Computed values

r2SCAN run on Dy5Mg24 (space group I-43m) finished: ΔH_f = -0.06 eV per atom
r2SCAN run on PdNiMg₂ (space group Fm3̄m) finished: ΔH_f = -0.38 eV per atom
r2SCAN run on Sn₃FeCa (space group I4mm) finished: ΔH_f = -0.12 eV per atom
r2SCAN+rVV10 run on RbO₂F₂ (space group P1̄) finished: ΔH_f = -1.21 eV per atom